DFT results

| Compound | Symmetry | Functional | Remark | Formation energy from the elements [eV atom⁻¹] |
|---|---|---|---|---|
| C2H6Te6 | P21/c | LDA | doubtful: it includes the strain energy of another functional's geometry | 0.4 |
| Ba2GdSbO6 | Fm-3m | HSE06 | doubtful: it includes the strain energy of another functional's geometry | -2.8 |
| CoV3P4 | Pm | HSE06 | - | -0.7 |
| Nb3VMoC5 | Cm | PBEsol | - | -0.4 |
| C6H4Br2O2S | Pc | rVV10 | - | -0.2 |
| TiTaNb3 | Fmm2 | MACE-MPA-0 (machine-learned potential) | - | 0.0 |
| Hf2TaFe4Ge4 | Immm | MACE-MPA-0 (machine-learned potential) | - | -0.4 |
| CdSnS | P3m1 | LDA | - | -0.3 |
| PbSn4ZnSe6 | P2/m | LDA | doubtful: it includes the strain energy of another functional's geometry | -0.4 |
| Bi2Ge3S3Te3 | R3m | MS1 | doubtful: it includes the strain energy of another functional's geometry | -0.1 |
| Ba4TiRuO8 | Cmmm | r2SCAN | - | -2.8 |
| BiVAs2 | R3m | PET-OMat-S (machine-learned potential) | doubtful: it includes the strain energy of another functional's geometry | 0.0 |
| In3PBi2 | P4/mmm | MACE-MPA-0 (machine-learned potential) | doubtful: it relaxed to a cell whose proportions differ from the given one's by over 8% | 0.1 |
| Au3TaSe4 | Imm2 | r2SCAN | - | -0.3 |
| HfZr2VN4 | Cm | PBEsol | - | -1.7 |
| Pd5Pt | P-62m | RPA@r2SCAN | - | 0.0 |